Computed values

When Sr3BN3 (space group P4/mmm) is calculated with HSE06 with spin–orbit coupling, the S_undoped(600 K) is -462 μV/K.